Crystal & Symmetry & System & Theory & Remark & Result \\
\hline
cation-ordered rock-salt Li3NbO4 & - & oxygen self-interstitial & r2SCAN with HSE06 band edges & - & unpaired-spin count for q = +2 2; unpaired-spin count for q = +1 1; unpaired-spin count for q = 0 0.00; unpaired-spin count for q = -2 0.00 \\
Cu2Ga2TeSe3(110) surface & No. 5 & Te-terminated, with Ga beneath, from the bulk band edges & r2SCAN meta-GGA & - & electron affinity 4.29 eV \\
monoclinic ZrO2 & - & magnesium-aluminum pair (Mg_Zr–Al_Zr) & HSE06 hybrid DFT & shallow levels aren't counted & lowest charge at which the defect is stable -3 e \\
Ba3SiO5 & No. 140 & nitrogen dopant on an oxygen site, 16l Wyckoff site, x = 0.13, y = 0.63, z = 0.34 & r2SCAN with HSE06 band edges & - & full width at half maximum of the emission band at 300 K for electron capture at charge 0 0.66 eV \\
CaNb2O4 & Pbcm & Ca vacancy, in the growth that favours it most & r2SCAN with HSE06 band edges & further charges may be stable & formation energy in the -2 charge state with the Fermi level at the valence band maximum 1.60 eV \\
Cu5Cr2O10(100) surface & No. 2 & Cu-terminated, with O beneath & r2SCAN meta-GGA & - & surface formation energy 0.53 J m⁻² \\
monoclinic Dy2O3 & - & calcium dopant on a dysprosium site, 4i site at (0.47, 0, 0.19), under the growth conditions most favorable for the defect & r2SCAN with HSE06 band edges & - & formation energy in the +1 charge state with the Fermi level at the valence band maximum 1.27 eV; formation energy in the 0 charge state with the Fermi level at the valence band maximum 1.37 eV; formation energy in the -1 charge state with the Fermi level at the valence band maximum 2.41 eV \\
Ba4RhO & P2/m & - & r2SCAN+rVV10 & - & E_exf 42.5 meV/Å²; E_exf 218 meV per atom; exfoliation energy E_exf referenced to a more stable stacking sequence 43.6 meV/Å²; density of states D(E_F) of the free-standing layer 0.75 per eV per atom; monolayer work function 2.89 eV \\
baddeleyite-type HfO2 & - & indium-carbon pair (In_Hf–C_O) & HSE06 hybrid DFT & the host may rearrange around C_O–In_Hf(+5) & transition level (5+/3+) above E_v 2.33 eV; transition level (5+/3+) below E_c 3.36 eV \\
ordered Hf0.5Zr0.5O2 & No. 7 & tantalum dopant on a hafnium site, modeled as an ordered alloy & PBE0 & - & donor level (1+/0) above E_v 5.03 eV; acceptor level (0/1-) above E_v 5.48 eV \\
NiV4S8 & C2/m & (20-1) surface, ending in S over 2 S, S and 3 V and, on the other side, ending in Ni over S, 2 S, S and V & r2SCAN meta-GGA & - & γ_avg 0.41 J m⁻²; average tensile surface stress (τ_11 + τ_22)/2 -0.2 N/m \\
Sr2MgReO6(001) surface & No. 12 & O-terminated, with Sr beneath & r2SCAN meta-GGA & - & E_vac − E_F 2.91 eV \\
CaZn3O4 & No. 8 & zinc-on-calcium antisite defect, in the growth regime where the defect forms most readily & r2SCAN with HSE06 band edges & Its formation energy is below zero at every Fermi level, so either the crystal takes up this defect in bulk, or a competing phase that would limit it isn't listed & formation energy in the 0 charge state with the Fermi level at the valence band maximum -1.00 eV \\
ordered TiGe0.5Si0.5(001) surface & No. 38 & Ti-terminated, with Ge beneath & r2SCAN meta-GGA & - & E_vac − E_F 3.44 eV \\
(FexGa1−x)2O3 (x = 0.375) & No. 167 & random solid solution & r2SCAN+U & - & V/N 9.9 A^3/atom \\
HgBeTe2 & I-42d & Hg on Te's site & r2SCAN+rVV10 with HSE06 band edges & further charges may be stable & zero-phonon energy for electron capture at a centre of charge +2 1.08 eV; Franck–Condon relaxation energy on electron trapping by the +2 charge state 0.41 eV; mean phonon energy ħω for electron capture at q = +2 21 meV; classical barrier for electron capture by multiphonon emission at a center of charge +2 0.28 eV; free-to-bound emission peak (radiative electron capture, initial q = +2) 0.67 eV; full width at half maximum of the emission band at 300 K for electron capture at charge +2 0.35 eV \\
Ca3N2 & Ia-3 & neutral N vacancy, site 8a at 0 0 0, N-rich & r2SCAN meta-GGA & - & unrelaxed formation energy E_f 3.27 eV \\
pyrite-type SiAs2 & Pa-3 & (100) surface, ending in As over Si & r2SCAN meta-GGA & - & half the trace of the surface stress tensor (tensile positive) 1.5 N/m \\
Pt2PdSn(001) surface & No. 123 & PdSn-terminated, with 2 Pt beneath & r2SCAN meta-GGA & - & E_vac − E_F 4.23 eV \\
M-YTaO4(11-1) surface & No. 15 & O-terminated, with Y beneath & r2SCAN meta-GGA & - & surface formation energy 1.40 J m⁻² \\
Mg2(SeO3)F2 & No. 62 & sulfur dopant on a fluorine site, in the growth regime where the defect forms most readily & r2SCAN with HSE06 band edges & - & defect formation energy E^f for a mid-gap Fermi level 4.97 eV \\
V3SiC & Cmcm & neutral C vacancy, C-rich & r2SCAN meta-GGA & - & energy of formation 1.70 eV \\
chalcopyrite MgGeSb2 & - & europium dopant on a magnesium site, in the growth regime where the defect forms most readily & r2SCAN+rVV10 with HSE06 band edges & - & defect formation energy E^f for a mid-gap Fermi level 1.84 eV \\
Ba2NdCu3O6 & No. 123 & Ba_Nd–Nd_Ba double antisite, charge: 0 & r2SCAN meta-GGA & - & antisite pair formation energy (nearby sites) 1.36 eV \\